amorphous HfO2 with 6.7 OH per nm², (cyclopentadienyl)tris(dimethylamido)hafnium adsorbed on a full inhibitor layer of octylphosphonic acid (bound by OctPO3H2 + OH* → PC8H17O3* + H* + H2O; 5.0 per nm²), less one molecule per cell,, 1.19 nm² cell | rev-vdW-DF2//r2SCAN+rVV10 (remark: not checked against measurements; one patch of a glass that a learned potential made; the reference layer relaxed to a lower form) | molecular adsorption energy, E(surface + molecule) − E(surface) − E(molecule): -0.72 eV
clean Ru(0001), bis(acetylacetonato)dioxomolybdenum adsorbed, 1.57 nm² cell | rev-vdW-DF2//r2SCAN+rVV10 (remark: this method missed its lab check on desorption; a bond of the adsorbed molecule is much longer than in the gas) | molecular adsorption energy, E(surface + molecule) − E(surface) − E(molecule): -3.20 eV
clean W(110), tetrakis(dimethylamido)hafnium adsorbed on a full inhibitor layer of acetone (bound by acetone → C3H5O* + ½ H2; 4.7 per nm²), 1.48 nm² cell | optB88-vdW//r2SCAN+rVV10 (remark: not checked against measurements) | molecular adsorption energy, E(surface + molecule) − E(surface) − E(molecule): -0.96 eV
clean TiN(100), MoO2Cl2 adsorbed on a full inhibitor layer of iodoethane (bound by EtI → C2H5* + I*; 1.7 per nm²), less one molecule per cell,, 1.78 nm² cell | r2SCAN+rVV10 (remark: not checked against measurements; its electronic state is in doubt; the inhibitors move aside, over an unknown barrier) | molecular adsorption energy, E(surface + molecule) − E(surface) − E(molecule): -4.53 eV
methylated amorphous SiO2 (a model of SiOCH), with 2.8 Si-CH3 and 1.4 OH per nm², carrying the product of Mo(CO)6 → Mo(CO)5* + CO, H2 adsorbed, 1.45 nm² cell | optB88-vdW//r2SCAN+rVV10 (remark: not checked against measurements; one patch of a glass that a learned potential made; the slab may have a lower form) | molecular adsorption energy, E(surface + molecule) − E(surface) − E(molecule): -0.15 eV
(110)-oriented Mo with a (2×1) superstructure of O in threefold hollows (one O per two surface Mo atoms), MoCl5 adsorbed on a full inhibitor layer of butanethiol (bound by BuSH → C4H9S* + ½ H2; 5.0 per nm²), 1.82 nm² cell | r2SCAN+rVV10 (remark: not checked against measurements; the adsorbed precursor is ionized, so this holds only at about one per cell) | molecular adsorption energy, E(surface + molecule) − E(surface) − E(molecule): -1.64 eV
Co native oxide surface model: wurtzite CoO(0001), 5.7 OH/nm², all bridging, H2O adsorbed on a full inhibitor layer of (dimethylamino)trimethylsilane (bound by SiMe3(NMe2) + H* → SiC3H9* + C2H7N; 2.8 per nm²), 1.40 nm² cell | HSE06-D3(BJ)//r2SCAN+rVV10 (remark: r2SCAN+rVV10 missed its lab check on layers' densities and losses; includes a rearrangement of the surface) | molecular adsorption energy, E(surface + molecule) − E(surface) − E(molecule): -0.53 eV
bare Cu(111), H2O adsorbed on a full inhibitor layer of octylphosphonic acid (bound by OctPO3H2 → PC8H18O3* + ½ H2; 5.4 per nm²), 1.48 nm² cell | rev-vdW-DF2//r2SCAN+rVV10 (remark: r2SCAN+rVV10 missed its lab check on layers' densities and losses; includes a rearrangement of the surface) | molecular adsorption energy, E(surface + molecule) − E(surface) − E(molecule): -0.06 eV
distorted bare cubic TaN(100) surface, MoCl5 adsorbed on a full inhibitor layer of (dimethylamino)trimethylsilane (bound by SiMe3(NMe2) → SiC5H14N* + ½ H2; 1.9 per nm²), 1.54 nm² cell | optB88-vdW//r2SCAN+rVV10 (remark: not checked against measurements; its electronic state is in doubt; the ideal slab's distortion is peculiar to this cell) | molecular adsorption energy, E(surface + molecule) − E(surface) − E(molecule): -6.01 eV